{"compound": "aqueous conversion of [Ge(C4H3O5)(OH)3]²⁻ (trigonal bipyramidal, singlet, ligand bound by 1 alcohol O and 1 carboxyl O) to [Ge(C4H3O5)(OH)3(H2O)]²⁻ (octahedral, singlet, ligand bound by 1 alcohol O and 1 carboxyl O)", "system": "balanced by liquid water; ligand, in any protonation state: L-malate", "method": "r2SCAN-D4/SMD//B3LYP-D4 with no outer waters", "remark": "not checked against measurements", "standard Gibbs energy difference (products − reactants) at 25 °C [kJ mol⁻¹]": 18.9}
{"compound": "a bilayer of MoSSe (S-Mo-Se from the bottom) on MoSSe (Se-Mo-S from the bottom) in AbA AbA stacking", "system": "under a vertical pressure of 8 GPa, sites lettered from the bottom, anions in capitals", "method": "optB86b-vdW", "remark": "not checked against measurements; sensitive to the choice of valence shells", "stacking energy (enthalpy) relative to AbA BcB [meV per unit cell]": 344.19, "van der Waals gap (distance between facing atomic planes) [Å]": 3.096}
{"compound": "monoclinic HfO2(001) hydroxylated to 7.6 bridged OH groups/nm²", "system": "surface O atom (bonded to 2 Hf, and to Hf of the adsorbate; 0.1 Å below the adsorbate-free surface's top heavy atom; O-Hf 2.05 to 2.15 Å, O-adsorbate Hf 2.03 Å; one of 2 alike) beside the adsorbed product of the step O-H* + O-Hf(NMe2)3* → (O)2Hf(NMe2)2* + HNMe2 (earlier: Hf(NMe2)4 binds at O-H and loses NMe2 as HNMe2), adsorption density 0.95 nm⁻²", "method": "HSE06 ΔSCF on r2SCAN+rVV10 geometries", "remark": "its lab check passed, but had no case like this; the product may have lower forms", "O 1s BE (vs. E_vac of the adsorbate-free surface, one-point calibration to experiment) [eV]": 535.09, "XPS chemical shift of O 1s from the substrate component [eV]": -0.22}
{"compound": "gaseous GaCl3(PMe3)", "system": "name: trichloro(trimethylphosphine)gallium", "method": "binary-encounter-Bethe (BEB) theory on G0W0 levels//ωB97X-D3(BJ)", "remark": "not checked against measurements", "total electron ionization cross section at 12 eV [Å²]": 0.804, "total electron ionization cross section at 15 eV [Å²]": 3.88, "total electron ionization cross section at 20 eV [Å²]": 9.95, "total electron ionization cross section at 30 eV [Å²]": 18.2, "total electron ionization cross section at 50 eV [Å²]": 24.6, "total electron ionization cross section at 70 eV [Å²]": 25.6}